When a palladium-on-silver substitution (site 4 of 4) in Ag$_{4}$CdGe$_{2}$S$_{7}$ (Cc, monoclinic) (1 of 8 replaced) is calculated with PET-OMat-S (machine-learned potential), the substitution energy is 0.7 eV.
We ran HSE06 hybrid DFT on a tantalum-on-niobium substitution in Nb$_{2}$Cu$_{3}$Si (P6$_{3}$/mmc, hexagonal) (1 of 12 replaced) and found that its substitution energy is 0.1 eV.
We ran r2SCAN meta-GGA on In substituting for Si in Ca2Pt6Si3 (P31m) (1 in 9) and found that its substitution energy is 1.3 eV.
When a boron-on-carbon substitution (6-fold site) in UCrC$_{2}$ (Pnma, orthorhombic) (1 of 16 replaced) is calculated with HSE06 hybrid DFT (remark: doubtful: it includes the strain energy of another functional's geometry), the substitution energy is 0.9 eV.
When a bismuth-on-copper substitution (site 2 of 2) in Cu$_{3}$SbSe$_{4}$ (I$\bar{4}$2m, tetragonal) (1 of 24 replaced) is calculated with r2SCAN meta-GGA, the substitution energy is 1.3 eV.
We ran DFT (PBEsol) on Pb substituting for Ti in beta-Ti3Au (Pm-3n) (1 in 24) and found that its substitution energy is 1.3 eV.
We ran PBEsol+D3(BJ) on a germanium-on-aluminum substitution in InGa$_{4}$AlSb$_{6}$ (Pm, monoclinic) (1 of 4 replaced) (remark: doubtful: it includes the strain energy of another functional's geometry) and found that its substitution energy is 0.8 eV.
We ran r2SCAN+rVV10 on a potassium-on-strontium substitution in perovskite strontium hafnium sulfide (Pnma, orthorhombic) (1 of 8 replaced) (remark: doubtful) and found that its substitution energy is 3.7 eV.
We ran BEEF-vdW on Pb substituting for Tl in Pd2TlSe3 (P-3m1) (1 in 6) and found that its substitution energy is 0.3 eV.
We ran r2SCAN meta-GGA on a bismuth-on-germanium substitution (5-fold site) in Y$_{2}$TaPt$_{4}$Ge$_{3}$ (C222, orthorhombic) (1 of 9 replaced) and found that its substitution energy is 1.6 eV.
When a gallium-on-indium substitution (next to 2 N and 2 P) in In$_{3}$NP$_{2}$ (I$\bar{4}$m2, tetragonal) (1 of 15 replaced) is calculated with DFT-LDA (remark: doubtful: it includes the strain energy of another functional's geometry), the substitution energy is -0.4 eV.
We ran r2SCAN+SOC on a strontium-on-yttrium substitution in YRuAl$_{11}$ (C2/m, monoclinic) (1 of 4 replaced) (remark: doubtful: it includes the strain energy of another functional's geometry) and found that its substitution energy is 0.7 eV.
We ran DFT (PBEsol) on a platinum-on-palladium substitution (4-fold site) in Ba$_{2}$YPd$_{3}$Sb$_{4}$ (C222, orthorhombic) (1 of 9 replaced) and found that its substitution energy is 0.0 eV.
When Be substituting for Pd in PdIn (Pm-3m) (1 in 16) is calculated with DFT (PBEsol) (remark: doubtful), the substitution energy is 2.2 eV.
We ran HSE06 hybrid DFT on Br substituting for S (site 2 of 4) in ZrSn3S6Te2 (Cm) (1 in 12) and found that its substitution energy is -0.3 eV.
When a selenium-on-oxygen substitution (site 5 of 5) in monoclinic yttrium oxide (C2/m, monoclinic) (1 of 18 replaced) is calculated with DFT (PBEsol), the substitution energy is 4.4 eV.